DFT results

monoclinic Zn₅Ni₂₄CrO₃₀ (C2/m) was studied in r²SCAN+U, where its volume per atom equals 9.3 Å3/atom. monoclinic tantalum ditelluride (C2/m) was studied in r²SCAN+D4, where its volume per atom equals 26.9 Å3/atom. Within r²SCAN+rVV10, HgMo2Te4 (P-3m1) is found to have a volume per atom of 26.4 Å3/atom. trigonal NiMn₃Mo₂N₆ (P3̄m1) was studied in r²SCAN, where its volume per atom equals 9.9 Å3/atom.